DFT results

We ran r2SCAN+rVV10 on the band of the in-plane vibration of H bonded to three Ru (the higher in wavenumber of 2 such; one mode per cell) at the reacting site before the step Me* + H* → CH4 (earlier: CH4 dissociates at a bond to H) on Ru(0001) (clean) (slab model with a cell area of 1.0 nm²) (remark: such values missed their lab check in r2SCAN+rVV10) and found that its ν̃_harm is 902 1/cm and its harmonic vibrational frequency upon H-to-D isotopic substitution is 638 1/cm. When diethyl disulfide adsorbed on bare W(110) slab (1.13 nm² periodic slab model) is calculated with r2SCAN+rVV10 (remark: a lower, reacted state exists), the d(S_ads–W_surf), shortest is 2.39 angstrom, the largest adsorption-induced S–S bond stretch in the molecule is 14 % and the net Bader charge of the adsorbed molecule is -0.54 e. When H₂O_ad + O_ad → 2 OH_ad on the mixed Co–Si termination of CoSi₂(110) is calculated with RPBE//rev-vdW-DF2 (remark: not checked against measurements), the reaction energy E_rxn, non-interacting separate adsorbates is -0.04 eV. When solid Ga(PMe3)H3 (molecular crystal, space group P21/m, 2 formula units per primitive cell) is calculated with r2SCAN+rVV10//rev-vdW-DF2 (remark: the same calculation in rev-vdW-DF2 missed its lab check on differences between like compounds; melting and decomposition are ignored), the log10 vapour pressure (Pa) at -25 °C is -1.1, the log10 vapour pressure (Pa) at 25 °C is 1.6, the log10 vapour pressure (Pa) at 75 °C is 3.5 and the sublimation temperature at 1 Torr vapor pressure is 310 K. We ran r2SCAN+rVV10 on a Si atom (bonded to 3 H and N; one of 3 alike) of gaseous trisilylamine (SiH3(NSi2H6)) (isolated-molecule calculation) and found that its d_Si-H is 1.48 angstrom and its d_Si-N is 1.73 angstrom. We ran r2SCAN+rVV10 on the reaction F(g) → F(surface) on F/Cu(111) with 13.7 F atoms nm⁻² adsorbed on the originally clean surface (in-plane supercell area: 0.66 nm2) (remark: this method missed its lab check; a rebuilt layer, which a real surface needn't reach) and found that its ΔEr averaged over coverage from 0 to this value is -3.83 eV. When a surface O atom (bonded to H and 2 Hf; donating an H bond to O; 2.6 Å below the surface's top heavy atom) of amorphous HfO2 with 6.7 OH per nm² is calculated with r2SCAN+rVV10 (remark: one small patch, and a learned potential made the glass), the d_O-H is 1.02 angstrom, the distance from O to its nearest bonded Hf neighbour is 2.05 angstrom, the longest O-Hf bond distance is 2.12 angstrom and the r(H···O) as hydrogen-bond donor is 1.46 angstrom. When the reaction Si-CH3 + H2 → Si-H + CH4 of one molecule with one Si-CH3 bond in OSG network (SiCOH) of composition Si₂₇C₁₈O₄₅H₅₄ with 1.5 silicon atoms per CH3 group (for one representative 1.83 Å Si–C bond, attacked Si coordinated by 3 O and 1 C, leaving C by 3 H and 1 Si, at 109°, 111° and 112° to the breaking bond) is calculated with transition-state theory on r2SCAN+rVV10 (remark: not checked against measurements; the glass is a bond-switching model; other bonds change too; may be several orders of magnitude too high; no tunnelling or back reaction), the log₁₀ k (k in s⁻¹, from the reactant complex, 25 °C) is -41.0 and the base-10 logarithm of the per-bond reaction rate in s⁻¹ under equilibrium with the gas phase (p = 1 bar, T = 25 °C) is -44.9. When the second transition state in the aqueous oxidation of the Si-Si bond of Si(SiH3)2(OH)-SiH3 (a cluster model of silicon) by ClO⁻ (3 further explicit waters, etchant at 1 mol/L, multistep oxidation; at this point: Si-O forms, Si-Si breaks and O-Cl breaks) is calculated with B3LYP-D4/C-PCM, the Si–Si(leaving group) distance is 2.388 angstrom, the modulus of the imaginary frequency ωi is 291 1/cm, the length of the forming Si–O bond is 2.834 angstrom and the angle of the bond being formed to the leaving-group bond is 40 deg. When an O atom (of a hydroxyl; neighbours Zn at 2.05 Å (which has 4 O), In at 2.10 Å (6 O), In at 2.54 Å (6 O); H at 0.971 Å; 0.97 Å from the defect) at interstitial H (charge +1; as a hydroxyl; nearest metals Zn at 2.2 Å, Zn at 2.5 Å, In at 2.6 Å, In at 2.7 Å and Ga at 2.9 Å) in amorphous In-Ga-Zn oxide (In:Ga:Zn = 5:1:6) is calculated with LAK ΔSCF on r2SCAN geometries (remark: a learned potential made the glass; without the cell's charged background, about 0.2 eV higher per unit of positive charge), the core-electron binding energy shift ΔCEBE of O 1s from the O mean in the defect-free film is 2.01 eV. When the dissociation of adsorbed HN(CH₃)₂ into adsorbed N(CH₃)₂ and H on Rh(111) is calculated with harmonic transition-state theory on r2SCAN+rVV10//rev-vdW-DF2 (remark: the same calculation in rev-vdW-DF2 missed its lab check on barriers; the slab's lower magnetic state isn't used), the log10 of the forward rate coefficient in s⁻¹ at 200 °C is 2.5, the log10 of the forward rate coefficient in s⁻¹ at 300 °C is 4.4, the log10 of the forward rate coefficient in s⁻¹ at 400 °C is 5.8, the common logarithm of the rate constant of the back reaction in s⁻¹ per site, at 300 °C and unit coverages is 3.6 and the reactive sticking coefficient at 300 °C (log10) is -0.1. When S substituting for Si at the coincidence interface of tetragonal MoSi2(110) with bcc Ta(110) (solute coverage 1 atom per 1.06 nm², 3:7 coincidence cell, 24.7° rotation, Ta strained 1.4% and -3.1%) is calculated with r²SCAN (remark: not checked against measurements; an idealized interface, with no sites tried inside the Ta; the conductor would break within itself first), the free-surface segregation energy from a substitutional site in bulk MoSi2 (negative if bound) (solute on the Ta fracture surface) is -4.38 eV.